Calculated properties

isolated neutral Se–Cs atom pair, head-on impact, CM-frame energies, lowest electronic state obtained | scalar-relativistic MP2 (remark: not checked against measurements) | classical turning point at 1 eV: 2.172 Å | classical turning point at 3 eV: 2.048 Å | classical turning point at 10 eV: 1.811 Å | classical turning point at 30 eV: 1.535 Å | classical turning point at 100 eV: 1.219 Å | classical turning point at 300 eV: 0.937 Å
isolated neutral Rh–Ta atom pair, head-on impact, CM-frame energies, lowest electronic state obtained | scalar-relativistic Hartree-Fock (remark: not checked against measurements; lacks spin-orbit coupling, which matters here) | classical turning point at 3 eV: 1.830 Å | classical turning point at 10 eV: 1.604 Å | classical turning point at 30 eV: 1.399 Å | classical turning point at 100 eV: 1.161 Å
isolated neutral Na–V atom pair, head-on impact, CM-frame energies, lowest electronic state obtained | scalar-relativistic r2SCAN (remark: not checked against measurements; r2SCAN's free V atom has a configuration that isn't the lowest in CCSD(T)) | classical turning point at 1 eV: 2.005 Å | classical turning point at 3 eV: 1.735 Å | classical turning point at 10 eV: 1.404 Å | classical turning point at 30 eV: 1.149 Å | classical turning point at 100 eV: 0.862 Å | classical turning point at 300 eV: 0.607 Å
isolated neutral Ge–W atom pair, head-on impact, CM-frame energies, lowest electronic state obtained | scalar-relativistic LDA (remark: not checked against measurements) | classical turning point at 300 eV: 0.887 Å | classical turning point at 1000 eV: 0.663 Å | classical turning point at 3000 eV: 0.4891 Å
isolated neutral Mn–Ge atom pair, head-on impact, CM-frame energies, lowest electronic state obtained | scalar-relativistic PBE0 (remark: not checked against measurements) | classical turning point at 1 eV: 1.810 Å | classical turning point at 3 eV: 1.700 Å | classical turning point at 10 eV: 1.497 Å | classical turning point at 30 eV: 1.264 Å | classical turning point at 100 eV: 0.999 Å | classical turning point at 300 eV: 0.767 Å
isolated neutral Mo–Re atom pair, head-on impact, CM-frame energies, lowest electronic state obtained | scalar-relativistic PBE0 (remark: not checked against measurements; lacks spin-orbit coupling, which matters here) | classical turning point at 1 eV: 1.709 Å | classical turning point at 3 eV: 1.647 Å | classical turning point at 10 eV: 1.524 Å | classical turning point at 30 eV: 1.365 Å | classical turning point at 100 eV: 1.151 Å
isolated neutral K–Mo atom pair, head-on impact, CM-frame energies, lowest electronic state obtained | scalar-relativistic r2SCAN (remark: not checked against measurements) | classical turning point at 1 eV: 2.325 Å | classical turning point at 3 eV: 2.006 Å | classical turning point at 10 eV: 1.652 Å | classical turning point at 30 eV: 1.356 Å | classical turning point at 100 eV: 1.052 Å | classical turning point at 300 eV: 0.810 Å
an isolated pair of neutral S and K atoms, lowest electronic state found, head-on collision, by centre-of-mass energy | scalar-relativistic MP2 (remark: not checked against measurements) | classical turning point at 1000 eV: 0.445 Å | classical turning point at 3000 eV: 0.2851 Å
isolated neutral Zr–Os atom pair, head-on impact, CM-frame energies, lowest electronic state obtained | scalar-relativistic r2SCAN (remark: not checked against measurements; r2SCAN's free Zr atom has a configuration that isn't the lowest in CCSD(T); lacks spin-orbit coupling, which matters here) | classical turning point at 1 eV: 1.637 Å | classical turning point at 3 eV: 1.599 Å | classical turning point at 10 eV: 1.507 Å | classical turning point at 30 eV: 1.364 Å | classical turning point at 100 eV: 1.153 Å
isolated neutral Mo–Cd atom pair, head-on impact, CM-frame energies, lowest electronic state obtained | scalar-relativistic PBE0 (remark: not checked against measurements) | classical turning point at 1000 eV: 0.696 Å | classical turning point at 3000 eV: 0.4946 Å
an isolated pair of neutral Te and Tl atoms, lowest electronic state found, head-on collision, by centre-of-mass energy | scalar-relativistic MP2 (remark: not checked against measurements; lacks spin-orbit coupling, which matters here) | classical turning point at 1 eV: 2.070 Å | classical turning point at 3 eV: 1.978 Å | classical turning point at 10 eV: 1.796 Å | classical turning point at 30 eV: 1.568 Å | classical turning point at 100 eV: 1.291 Å
an isolated pair of neutral Ar and Cr atoms, lowest electronic state found, head-on collision, by centre-of-mass energy | scalar-relativistic ωB97M-V (remark: not checked against measurements) | classical turning point at 1000 eV: 0.478 Å | classical turning point at 3000 eV: 0.3177 Å
isolated neutral Sn–La atom pair, head-on impact, CM-frame energies, lowest electronic state obtained | scalar-relativistic CCSD(T) (remark: not checked against measurements) | classical turning point at 1 eV: 2.226 Å | classical turning point at 100 eV: 1.292 Å | classical turning point at 300 eV: 1.010 Å | classical turning point at 1000 eV: 0.742 Å | classical turning point at 3000 eV: 0.534 Å
isolated neutral Ba–Au atom pair, head-on impact, CM-frame energies, lowest electronic state obtained | scalar-relativistic ωB97M-V (remark: not checked against measurements) | classical turning point at 1000 eV: 0.780 Å | classical turning point at 3000 eV: 0.575 Å
isolated neutral Se–Au atom pair, head-on impact, CM-frame energies, lowest electronic state obtained | scalar-relativistic r2SCAN (remark: not checked against measurements) | classical turning point at 1 eV: 1.825 Å | classical turning point at 3 eV: 1.751 Å | classical turning point at 10 eV: 1.605 Å | classical turning point at 30 eV: 1.410 Å | classical turning point at 100 eV: 1.163 Å | classical turning point at 300 eV: 0.934 Å
an isolated pair of neutral N and Xe atoms, lowest electronic state found, head-on collision, by centre-of-mass energy | scalar-relativistic LDA (remark: not checked against measurements) | classical turning point at 1000 eV: 0.4587 Å | classical turning point at 3000 eV: 0.2935 Å